r²SCAN predicts that RuCo3Sc4 [P4/mmm] has a largest atomic moment of 1.26 μB, a magnetisation of 0.00 T and a size of the spin polarisation at Fermi level of 0.00 %.
r²SCAN predicts that iron ditelluride [Pa-3] (remark: the magnetic order is undecided) has a largest atomic moment of 3.20 μB, a magnetisation of 0.00 T and a size of the spin polarisation at Fermi level of 0.00 %.
r²SCAN predicts that Zn8Mn [C2/m] has a largest atomic moment of 3.79 μB, a magnetisation of 0.00 T, a size of the spin polarisation at Fermi level of 0.00 % and a lead of parallel spins over the best other order of -37 meV per magnetic atom.
r2SCAN+rVV10 gives GdThTe6 [Pm] (remark: the magnetic order is undecided) a largest atomic moment of 7.04 μB, a magnetisation of 0.00 T, a size of the spin polarisation at Fermi level of 0.00 % and a lead of parallel spins over the best other order of -1 meV per magnetic atom.
r2SCAN+rVV10 gives Co2TaTe2 [Pnma] a largest atomic moment of 1.17 μB, a magnetisation of 0.00 T, a size of the spin polarisation at Fermi level of 0.00 % and a lead of parallel spins over the best other order of -21 meV per magnetic atom.
HSE06 gives V8OsIn7O32 [C2/m] (remark: the magnetic order is undecided) a largest atomic moment of 0.54 μB and a magnetisation of 0.02 T.
r²SCAN predicts that D022 Pd3V [I4/mmm] has a largest atomic moment of 1.61 μB, a magnetisation of 0.00 T, a size of the spin polarisation at Fermi level of 0.00 % and a lead of parallel spins over the best other order of -80 meV per magnetic atom.
r²SCAN predicts that α-titanium(II) oxide (remark: the magnetic order is undecided) has a largest atomic moment of 0.23 μB, a magnetisation of 0.00 T, a size of the spin polarisation at Fermi level of 0.00 % and a lead of parallel spins over the best other order of -2.5 meV per magnetic atom.
r²SCAN gives Pt3Rh [I4/mmm] a largest atomic moment of 0.98 μB, a magnetisation of 0.40 T, a size of the spin polarisation at Fermi level of 7 % and a lead of parallel spins over the best other order of 48 meV per magnetic atom.
r²SCAN gives Sn15Cu48Mn [Fmm2] (remark: the magnetic order is undecided) a largest atomic moment of 4.10 μB, a magnetisation of 0.06 T, a size of the spin polarisation at Fermi level of 1 % and a lead of parallel spins over the best other order of -1 meV per magnetic atom.
r2SCAN0 gives VBa24Si7O40 [I-4m2] (remark: the magnetic order is undecided) a largest atomic moment of 0.72 μB and a magnetisation of 0.01 T.
r2SCAN+rVV10 predicts that Rh3Cr2 [I4/mmm] has a largest atomic moment of 2.68 μB, a magnetisation of 0.00 T, a size of the spin polarisation at Fermi level of 0.00 % and a lead of parallel spins over the best other order of -240 meV per magnetic atom.